DFT results

Q: What does MS0 give for Ag replacing Zn (Ag_{Zn}) in ZnCs2Si in Cmcm (1/8 substitution)?
A: The computed widest gap near the Fermi level is 0.819 eV and the computed gap between filled and empty levels is 0.000 eV.